{"formula": "C10H4Cl2N2S", "sg": "P-1", "xc": "r2SCAN+rVV10", "formation energy per atom [eV atom⁻¹]": 0.1}
{"formula": "PuGa", "sg": "Immm", "xc": "DFT (r2SCAN)", "formation energy per atom [eV atom⁻¹]": -0.5}